First-principles data

Q: What does PBE give for LaPd2As2 (I4/mmm)?
A: The cell parameter a is 4.345 Å, the c is 10.54 Å, the crystallographic density Dx is 8.373 g cm⁻³ and the average nearest-neighbor distance is 2.709 Å.

Q: What does PBEsol give for BaSrZr2O6 (Fm-3m) (+0.8% biaxial strain in the (111) plane)?
A: The cell parameter a is 8.353 Å, the crystallographic density Dx is 5.737 g cm⁻³, the average nearest-neighbor distance is 2.258 Å, the shortest center-to-vertex distance in the Ba coordination polyhedron is 2.939 Å, the first-shell Ba bond distance (max.) is 2.967 Å and the perpendicular strain ε⊥ along the (111) normal is -0.630 %.